Calculated properties

Q: What does RPBE//rev-vdW-DF2 give for the step H2O* → OH* + H* on hfac-precovered Rh(211) (1.7 hfac/nm²) (1.78 nm² cell, hfac: hexafluoroacetylacetonate) (remark: the layer has a lower arrangement that the search missed; counts from the reactant's rearranged layer; the search may have missed a lower arrangement of the layer; the clean surface's cell may differ in width)?
A: The ΔE_TS relative to the clean surface (gas-phase reference for both) is -0.04 eV.